HfSSe (C2/m), sheet, 5 layers by HISS => theoretical bandgap 1.73 eV
WRh₂ (Pnma), (010) surface, 8.7 Å slab by WC (remark: doubtful: it includes the strain energy of another functional's geometry) => surface energy σ 3.00 J/m²
CoPS (Pca2₁), (100) surface, 10.7 Å slab by DFT-PBEsol => VBM depth below vacuum 5.10 eV
BaFeCoP₂ (I4̄m2), neutral Co-on-Fe antisite defect, 25 atoms per supercell, pure elements as reference by DFT-PBEsol => E_f 0.12 eV
La2Y2Sn2O (I4/mmm) by DFT-PBEsol => volume per atom 25.9 Å³ per atom
SrGa₂Se₂Te₂ (Cccm), neutral Ga vacancy, 28 atoms per supercell, pure elements as reference by DFT-r2SCAN (remark: doubtful: it includes the strain energy of another functional's geometry) => E_f 3.09 eV
Ta₂NbMo₂S₁₀ (P1), N-for-S substitution (site 5 of 10), sublattice concentration 1/20 by r2SCAN+D3(BJ) => substitutional energy 1.45 eV
Ti₃Sn, slab model of the (110) surface, film thickness ~10 Å by DFT-HSE06 => theoretical bandgap 0.00 eV